First-principles data

PBE gives an ultrathin sheet of ZrSnSe₄ (-1.2% in-plane uniaxial strain perpendicular to the shortest lattice vector) a work function φ of 5.9 eV. revPBE gives CoNiRuSi6 (Imm2) a mean density of states in a window of roughly ±0.2 eV centred on EF of 0.341 states/eV per atom. PET-OMat-S (machine-learned potential) gives Pt₆GeSi₂ (P6̄2m) a formation enthalpy of -0.5 eV per atom. LDA gives Ta2WRu (P4/mmm) (-1.5% uniaxial strain along [110]) a theoretical band gap of 0.0 eV. HSE06 gives zinc-blende AlP (F4̄3m) a theoretical band gap of 2.4 eV. Measurements on it find a band gap of 2.5 eV (300 K). PBE predicts that HoCoSi (Pnma) has a formation enthalpy of -0.7 eV per atom. PBEsol predicts that Ti₃VSi₄ (Pm) has a mean density of states in a window of roughly ±0.2 eV centred on EF of 0.537 states/eV per atom. PBE gives Si₃GeN₄SeO (P1) (+0.75% isotropic strain within the (100) plane) (remark: doubtful) an orientationally averaged effective hole mass (harmonic average) of 3.367 m₀. SevenNet-l3i5 (machine-learned potential) predicts that Y₂NClI₂ (P4̄m2) has a wavenumber of the lowest-lying optical phonon at the Brillouin zone centre (negative if imaginary) of -210.7 cm-1. PBE predicts that BaCaRu2O6 (Imm2) has a magnetic moment per atom of 0.4 μ_B/atom. SevenNet-0 (machine-learned potential) gives Fe₃Co₃Pb₂C₂ (Pmmm) (+1.5% isotropic strain within the (100) plane) a V/N of 12 Å³ per atom. HSE06 predicts that BaBiO₂Br (I4mm) has a theoretical smallest direct gap of 3.523 eV. LDA gives CaPbNb₂O₆ (P4/mmm) (remark: doubtful: it includes the strain energy of another functional's geometry) a formation enthalpy of -2.7 eV per atom. PBEsol predicts that TaMoS₃Te (P3m1) has a mean density of states in a window of roughly ±0.2 eV centred on EF of 0.527 states/eV per atom. HSEsol gives an ultrathin sheet of SnTe₂ a theoretical band gap of 0.2 eV. PBE predicts that ZrSi₃C₂Ge₂ (P3m1) has a V/N of 15 Å³ per atom. MACE-MPA-0 (machine-learned potential) predicts that Na₂YAgBr₆ (Fm3̄m) has a wavenumber of the lowest-lying optical phonon at the Brillouin zone centre (negative if imaginary) of -83.62 cm-1. PBEsol predicts that GaAlO₃ (R32) (+1% isotropic strain within the (0001) plane) has a V/N of 9 Å³ per atom. PBEsol predicts that Cs₂Pb₂Cl₃Br₃ (Pmmm) has a V/N of 38 Å³ per atom. PBE+U predicts that SnV₄O₁₂ (C2) has a V/N of 16 Å³ per atom. LDA predicts that MnFeGe (P6₃/mmc) (+0.5% isotropic strain within the (0001) plane) has a mean density of states in a window of roughly ±0.2 eV centred on EF of 0.797 states/eV per atom, an electron spin polarization in an energy window around EF of 4.12 %, a largest atomic spin magnetic moment of 2.024 μ_B, a strain energy per atom of 0.911 meV per atom and a mean biaxial stress (tension positive) of 2.717 GPa. PBEsol predicts that 2H-CuInO₂ (ε_[0001] = +2%, uniaxial) (remark: doubtful: the gap is so narrow that the bands may be inverted) has an electron band mass of 0.46 m₀. PET-OMAD-S (machine-learned potential) gives PbTaP₂Cl (Ima2) a wavenumber of the lowest-lying optical phonon at the Brillouin zone centre (negative if imaginary) of -99.25 cm-1. PBEsol predicts that In₅N₂P₂As (I4̄m2) (-1% isotropic strain within the (001) plane) has an a-axis length of 3.905 Å, a lattice parameter c of 27.93 Å, a D_calc of 5.762 g/cm³, an average nearest-neighbor distance of 2.350 Å, a d_min(P–first shell) of 2.496 Å and a longest P bond length in the first coordination shell of 2.500 Å.